DFT results

r²SCAN+rVV10 with HSE06 band edges gives TiS3 (101)/InPO4 (010) a valence band step from InPO4 to TiS3 of 2.70 eV and a conduction band step from InPO4 to TiS3 of -0.747 eV.